{"compound": "AgTa3S6", "space_group": "#193", "method": "DFT (r2SCAN)", "nearest neighbours (Ta–S) [Å]": 2.47, "nearest neighbours (Ag–S) [Å]": 2.69}
{"compound": "Cd5O4(OH)2", "space_group": "P-3m1", "method": "r2SCAN+rVV10", "nearest neighbours (O–H) [Å]": 0.96, "nearest neighbours (Cd–O) [Å]": 2.27}
{"compound": "Sr3PuRe2N8", "space_group": "#164", "method": "DFT (r2SCAN)", "nearest neighbours (Re–N) [Å]": 1.75, "nearest neighbours (Pu–N) [Å]": 2.27, "nearest neighbours (Sr–N) [Å]": 2.39}
{"compound": "YBiIrO6", "space_group": "#163", "method": "DFT (r2SCAN)", "nearest neighbours (Ir–O) [Å]": 1.94, "nearest neighbours (Y–O) [Å]": 2.24, "nearest neighbours (Bi–O) [Å]": 2.36}
{"compound": "Ag2Cr3TaS8", "space_group": "#6", "method": "DFT (r2SCAN)", "nearest neighbours (Ta–S) [Å]": 2.35, "nearest neighbours (Cr–S) [Å]": 2.36, "nearest neighbours (Ag–S) [Å]": 2.43}
{"compound": "ScRu2In", "space_group": "Fm-3m", "method": "DFT (r2SCAN)", "nearest neighbours (Ru–In) [Å]": 2.77, "nearest neighbours (Sc–Ru) [Å]": 2.77}
{"compound": "SrCoSi2", "space_group": "#166", "method": "DFT (r2SCAN)", "nearest neighbours (Co–Si) [Å]": 2.33, "nearest neighbours (Sr–Si) [Å]": 3.19}
{"compound": "ZnTi4N2S", "space_group": "#187", "method": "DFT (r2SCAN)", "nearest neighbours (Ti–N) [Å]": 2.07, "nearest neighbours (Ti–S) [Å]": 2.46, "nearest neighbours (Zn–Ti) [Å]": 2.81}
{"compound": "Sc3Mg12Ag", "space_group": "#123", "method": "DFT (r2SCAN)", "nearest neighbours (Mg–Ag) [Å]": 2.97, "nearest neighbours (Mg–Mg) [Å]": 2.97, "nearest neighbours (Sc–Mg) [Å]": 3.17}
{"compound": "Rb2NdYS4", "space_group": "#10", "method": "r2SCAN+rVV10", "nearest neighbours (Y–S) [Å]": 2.77, "nearest neighbours (Nd–S) [Å]": 2.84, "nearest neighbours (Rb–S) [Å]": 3.29}
{"compound": "Pr3Si2O8Cl", "space_group": "#15", "method": "DFT (r2SCAN)", "nearest neighbours (Si–O) [Å]": 1.62, "nearest neighbours (Pr–O) [Å]": 2.45, "nearest neighbours (Pr–Cl) [Å]": 2.89}
{"compound": "V4ZnSnC2", "space_group": "#187", "method": "DFT (r2SCAN)", "nearest neighbours (V–C) [Å]": 2.02, "nearest neighbours (V–Zn) [Å]": 2.74, "nearest neighbours (V–Sn) [Å]": 2.86}
{"compound": "Li3Mg2USe6", "space_group": "#12", "method": "DFT (r2SCAN)", "nearest neighbours (Mg–Se) [Å]": 2.75, "nearest neighbours (U–Se) [Å]": 2.75, "nearest neighbours (Li–Se) [Å]": 2.77}
{"compound": "Pd6BP", "space_group": "#163", "method": "DFT (r2SCAN)", "nearest neighbours (Pd–B) [Å]": 2.09, "nearest neighbours (Pd–P) [Å]": 2.28}
{"compound": "Sn3BrF5", "space_group": "#14", "method": "DFT (r2SCAN)", "nearest neighbours (Sn–F) [Å]": 2.11, "nearest neighbours (Sn–Br) [Å]": 3.24}
{"compound": "CsNpTiTe5", "space_group": "#51", "method": "r2SCAN+rVV10", "nearest neighbours (Ti–Te) [Å]": 2.77, "nearest neighbours (Te–Te) [Å]": 3.07, "nearest neighbours (Np–Te) [Å]": 3.15, "nearest neighbours (Cs–Te) [Å]": 3.92}
{"compound": "LiBaTl4", "space_group": "#63", "method": "DFT (r2SCAN)", "nearest neighbours (Li–Tl) [Å]": 2.82, "nearest neighbours (Tl–Tl) [Å]": 3.05, "nearest neighbours (Ba–Tl) [Å]": 3.58}
{"compound": "PbGa2UI8", "space_group": "P2/m", "method": "r2SCAN+U", "nearest neighbours (U–I) [Å]": 2.97, "nearest neighbours (Ga–I) [Å]": 3.05, "nearest neighbours (Pb–I) [Å]": 3.23}
{"compound": "Na5Ni2(CO3)2(PO4)2", "space_group": "#6", "method": "r2SCAN+U", "nearest neighbours (C–O) [Å]": 1.24, "nearest neighbours (P–O) [Å]": 1.52, "nearest neighbours (Ni–O) [Å]": 1.93, "nearest neighbours (Na–O) [Å]": 2.28}
{"compound": "SrPdAlGe2", "space_group": "I-4m2", "method": "DFT (r2SCAN)", "nearest neighbours (Al–Ge) [Å]": 2.58, "nearest neighbours (Pd–Ge) [Å]": 2.58, "nearest neighbours (Sr–Ge) [Å]": 3.27}
{"compound": "Sc3Sn7", "space_group": "#65", "method": "DFT (r2SCAN)", "nearest neighbours (Sn–Sn) [Å]": 2.95, "nearest neighbours (Sc–Sn) [Å]": 3.05}
{"compound": "BaZnGaF7", "space_group": "#14", "method": "DFT (r2SCAN)", "nearest neighbours (Ga–F) [Å]": 1.86, "nearest neighbours (Zn–F) [Å]": 1.99, "nearest neighbours (Ba–F) [Å]": 2.60}
{"compound": "Ba2Pt2Sn", "space_group": "C2/c", "method": "DFT (r2SCAN)", "nearest neighbours (Pt–Sn) [Å]": 2.76, "nearest neighbours (Ba–Pt) [Å]": 3.27}
{"compound": "LiNd4AuO8", "space_group": "#65", "method": "DFT (r2SCAN)", "nearest neighbours (Au–O) [Å]": 2.00, "nearest neighbours (Li–O) [Å]": 2.01, "nearest neighbours (Nd–O) [Å]": 2.35}
{"compound": "Ca5Pd6Sn6", "space_group": "#229", "method": "DFT (r2SCAN)", "nearest neighbours (Pd–Sn) [Å]": 2.73, "nearest neighbours (Ca–Sn) [Å]": 3.13, "nearest neighbours (Ca–Pd) [Å]": 3.25}
{"compound": "lanthanum disilicide", "space_group": "#191", "method": "DFT (r2SCAN)", "nearest neighbours (Si–Si) [Å]": 2.38, "nearest neighbours (La–Si) [Å]": 3.25}
{"compound": "C8H24AsGaSi2", "space_group": "P-1", "method": "r2SCAN+rVV10", "nearest neighbours (C–H) [Å]": 1.09, "nearest neighbours (Si–C) [Å]": 1.87, "nearest neighbours (Ga–C) [Å]": 1.97, "nearest neighbours (Si–As) [Å]": 2.35}
{"compound": "AgAsS3", "space_group": "#62", "method": "r2SCAN+rVV10", "nearest neighbours (S–S) [Å]": 2.09, "nearest neighbours (As–S) [Å]": 2.22, "nearest neighbours (Ag–S) [Å]": 2.42}
{"compound": "Zr8Rh", "space_group": "#139", "method": "DFT (r2SCAN)", "nearest neighbours (Zr–Rh) [Å]": 2.90, "nearest neighbours (Zr–Zr) [Å]": 3.05}
{"compound": "CdCl2·H2O", "space_group": "#63", "method": "r2SCAN+rVV10", "nearest neighbours (O–H) [Å]": 0.98, "nearest neighbours (H–Cl) [Å]": 2.37, "nearest neighbours (Cd–O) [Å]": 2.46}
{"compound": "ErRhB4", "space_group": "#55", "method": "DFT (r2SCAN)", "nearest neighbours (B–B) [Å]": 1.72, "nearest neighbours (Rh–B) [Å]": 2.24, "nearest neighbours (Er–B) [Å]": 2.60}
{"compound": "Cs2PbBr3Cl", "space_group": "Immm", "method": "r2SCAN+rVV10", "nearest neighbours (Pb–Cl) [Å]": 2.80, "nearest neighbours (Pb–Br) [Å]": 2.91, "nearest neighbours (Cs–Br) [Å]": 3.53}